DFT results

evGW0@r2SCAN predicts that TlSb2O4Br (P4/mmm) has an onset of strong absorption (10 per μm) of 3.010 eV, a reflectance at 589 nm of 19.73 %, a refractive index at 589 nm of 2.599, an extinction coefficient at 589 nm of 0.000, a refractive index at 193 nm of 2.737 and an extinction coefficient at 193 nm of 1.901.
DFT-HSE06 gives Rb2LiIrO6 (Fm-3m) an onset of strong absorption (10 per μm) of 2.072 eV, a reflectance at 589 nm of 38.13 %, a refractive index at 589 nm of 4.135, an extinction coefficient at 589 nm of 0.604, a refractive index at 193 nm of 1.719 and an extinction coefficient at 193 nm of 0.001.